Simulation summary

Task: estimate the MVS result for a (001)-oriented GeTiV surface in P4/nmm, no. 129 (21.0 Å film).
Answer: net spin moment 0.17 Bohr magnetons per atom

Q: What does PBEsol give for a (110)-oriented Au3GaMg4 surface in P4/mmm, no. 123 (6.9 Å film)?
A: The surface energy per unit area is 0.88 J m⁻².

Q: What does HSE06 give for Ge substituting for Ga (site 2 of 2) in Ti12ZnGa3 in P4/mmm (1 in 6)?
A: The density of states within about 0.4 eV of the Fermi energy is 0.780 states/eV per atom.

Task: estimate the r2SCAN result for Co2Pt3Ni2 in R3m.
Answer: density of states within about 0.4 eV of the Fermi energy 0.927 states/eV per atom, degree of spin polarisation around E_F -63.63 % and highest spin moment of any atom 2.032 μB

Task: estimate the HSE06 result for a (110)-oriented CuPd2Pt surface in Cmcm, no. 63 (10.8 Å film).
Answer: computed energy band gap 0.00 eV

Q: What does r2SCAN give for a (10-10)-oriented BaCu2In surface in P6_3/mmc, no. 194 (11.7 Å film) (remark: doubtful)?
A: The density of states within about 0.2 eV of the Fermi energy is 0.558 states/eV per atom.

Q: What does HSE06 give for Cl6KMn2Rb in Cmmm, no. 65 (remark: doubtful: it includes the strain energy of another functional's geometry)?
A: The enthalpy of mixing ΔH_mix from the P4/mbm end members KMnCl3 and RbMnCl3 is 1.788 meV atom⁻¹.

Q: What does PBEsol give for B2FeMnW in Cmmm, no. 65?
A: The mean atomic volume is 9.3 Å3/atom.

Q: What does HSE06 give for the point defect Ga_Zn (site 2 of 2) in Cs2S4Zn3 in Ibam, no. 72 (1 in 12)?
A: The computed maximum gap around the Fermi energy is 2.120 eV, the computed energy gap between occupied and unoccupied states is 0.887 eV, the total spin moment per cell is 1 μB and the highest spin moment of any atom is 0.262 μB.

Task: estimate the HSE06 result for Ru2Ga in P21/m.
Answer: computed energy band gap 0.00 eV

Q: What does PBEsol give for the point defect N_C in B1 CNb (1 in 27)?
A: The density of states within about 0.4 eV of the Fermi energy is 0.365 states/eV per atom.

Q: What does PBEsol give for a neutral N vacancy (site 3 of 8) in InAl3N4 in Pm (32-atom cell, from the pure elements)?
A: The E_form is 3.58 eV.

Task: estimate the HSE06 result for the point defect V_Sn[0] in SiSn in Fmmm, no. 69 (32-atom cell).
Answer: density of states within about 0.4 eV of the Fermi energy 0.165 states/eV per atom

Task: estimate the HSE06 result for the (010) surface of Hf6In5Sb in Cmmm (13.2 Å film).
Answer: density of states within about 0.2 eV of the Fermi energy 0.541 states/eV per atom

Task: estimate the HISS result for SrMgZn in P-6m2.
Answer: density of states within about 0.4 eV of the Fermi energy 0.623 states/eV per atom

Task: estimate the MGGAC result for a (001)-oriented CaCu2In surface in Pmma, no. 51 (21.5 Å film).
Answer: WF 3.58 eV